DFT results

1. alpha-quartz O<sub>2</sub>Si (P3<sub>2</sub>21), carbon–potassium defect pair (C<sub>O</sub>–K<sub>i</sub>), N↑ − N↓ equivalent to 1 μB at q = 0 and 0 μB at q = -1: DD-r²SCAN (remark: such values missed their lab check) E(q = 0, R<sub>eq</sub> of q = -1) − E(q = 0, R<sub>eq</sub> of q = 0) 1.24 eV, HR factor, q = 0, starting at the q = -1 geometry 20, effective phonon energy ħΩ in charge state 0, along the 0/-1 configuration coordinate 52 meV, E(q = -1, R<sub>eq</sub> of q = 0) − E(q = -1, R<sub>eq</sub> of q = -1) 1.25 eV, HR factor, q = -1, starting at the q = 0 geometry 19, effective phonon energy ħΩ in charge state -1, along the 0/-1 configuration coordinate 56 meV